Calculated properties

| formula | symmetry | system | functional | remark | result |
|---|---|---|---|---|---|
| NH2(ads) on RhAl(110), mixed Al–Rh termination | - | 1.01 nm² cell | r2SCAN+rVV10//rev-vdW-DF2 | not checked against measurements; the surface itself rearranges | mean energy of formation per adsorbate from NH3(g) and H2(g) at 11.9 per nm² -0.06 eV; mean energy of formation per adsorbate from NH3(g) and H2(g) at 13.8 per nm² 0.04 eV |
| amorphous 1:3:6 indium-gallium-zinc oxide | - | O atom (bonded to 1 In and 2 Zn at 1.91 to 2.07 Å), defect-free, quenched sample 4 | r²SCAN | such values missed their lab check; a learned potential made the glass | ¹⁷O C_Q 4.71 MHz; quadrupolar asymmetry parameter ηQ 0.89 |
| CrB-type ZrAl | Cmcm | - | r²SCAN | not checked against measurements | squared Drude plasma frequency (ħω_p)² along a 36.7 eV²; bb component of the squared intraband plasma frequency, (ħω_p,bb)² 11.0 eV²; c-axis Drude plasma energy squared 12.5 eV² |
| O_i in a-In-Ga-O (In:Ga = 1:2) | - | at a site where it rests at charge 0 as a peroxide ion, with O bonded to Ga at 1.95 Å, In at 2.18 Å, and O bonded to In at 2.14 Å, In at 2.15 Å, Fermi level at the conduction band minimum, against ½O2 | r²SCAN | a learned potential made the glass; not checked against measurements, and a related check on crystals missed; a single hole may be bound too weakly; one site in one model; includes a lasting rearrangement of the glass | formation energy of the defect in the -1 charge state 0.14 eV |
| amorphous-phase InGaZnO4 | - | O atom (bonded to 3 In; 2.88 Å from the defect) at an O vacancy holding one H (charge +1; as H on metal; the missing O was bonded to 3 In and 1 Ga; nearest metals Ga at 1.9 Å, In at 2.2 Å, In at 2.4 Å, In at 2.6 Å and Ga at 3.6 Å) | LAK on r2SCAN geometries | such values missed their lab check; a learned potential made the glass | ¹⁷O C_Q 3.78 MHz |
| sinoite (disilicon dinitride oxide) | - | Cu substitutional on Si, with the pure elements as reservoirs | r2SCAN with HSE06 band edges | not checked against measurements | formation energy ΔEf with the Fermi level at the center of the bandgap 6.79 eV; preferred defect charge q with the electron chemical potential at mid-gap -2 e |
| amorphous SiO2 with 4.1×10¹⁴ OH/cm² | - | reaction [C2H3O2]* + HfCp2Me2 → Me* + [C2H3O2]Hf(C5H5)2Me (HfCp2Me2 = bis(cyclopentadienyl)dimethylhafnium) at a full inhibitor layer of acetic acid (bound by AcOH + OH* → C2H3O2* + H2O; 3.4 per nm²), less one molecule per cell,, 1.45 nm² cell | ωB97M-V//r2SCAN+rVV10 | not checked against measurements; from a constrained structure, not a true saddle; one patch of a glass that a learned potential made; the slab has a lower form; the true top may be higher | transition-state energy relative to the separated reactants 0.90 eV; activation energy from the adsorbed state 1.78 eV |
| initially bare β-Si3N4(10-10), after adsorbing 6.8 HF per nm² | - | 1.32 nm² cell | r2SCAN+rVV10 | a rebuilt layer, which a real surface needn't reach; from a provisional projection | initial-state average ICOHP of the back bonds to N left unbroken, for surface Si that gains 1 added F neighbours -8.71 eV; ⟨ICOHP⟩ of intact Si–N backbonds, after modification, surface Si with 1 added F -8.40 eV |